CdP2 [Pna21] by MS-PBEl => formation energy from the elements -0.12 eV/atom
GaO (gallium monoxide) [#186] by SCAN => formation energy from the elements -1.07 eV/atom